DFT results

ScRh6Sb4 (scandium rhodium antimonide) (P-6m2) by r2SCAN meta-GGA => colour CIELAB (L*) 76, colour CIELAB (a*) -1, colour CIELAB (b*) 2, colour CIELAB (C*) 2
intermetallic Zr4CuAl2 (I4mm) by r2SCAN meta-GGA => colour CIELAB (L*) 78, colour CIELAB (a*) 0.00, colour CIELAB (b*) 3, colour CIELAB (C*) 3